Calculated properties

With DFT-HSE06, we obtain for kesterite BeCu2SnS4 a density of 4.279 g/cc, an average nearest-neighbor distance of 2.210 Å, an a-axis length of 5.341 Å, a lattice constant c of 10.43 Å and an average distance between S and its 4 nearest neighbours of 2.299 Å.